DFT results

Formula & Case & Theory & Remark & Result \\
\hline
the reaction Al(CH3)F* → AlF* + CH3* on Mo(110) & - & rev-vdW-DF2 & this method puts whole depositions too far uphill & reaction energy (each species adsorbed separately) -0.63 eV \\
bare Ru(0001) & reaction [C5HF6O2]* + HfCl4 → Cl* + [C5HF6O2]HfCl3* at a full inhibitor layer of hexafluoroacetylacetone (enol) (bound by Hhfac → C5HO2F6* + ½ H2; 2.5 per nm²), 1.57 nm² cell & optB88-vdW//r2SCAN+rVV10 & not checked against measurements & reaction energy (from the separated reactants to the adsorbed products) -0.36 eV \\